Simulation summary

When cubic K₃BiO₃ (potassium bismuth oxide) (I4̄3m) is calculated with r2SCAN, the average K Bader charge is 0.82 e, the average Bi Bader charge is 1.49 e and the average O Bader charge is -1.32 e. When monoclinic C₈H₁₃Br₂NO₄ (P2₁) is calculated with r2SCAN+rVV10, the electron m* (∥ a) is 4.4 m0 and the me*[010] is 14 m0.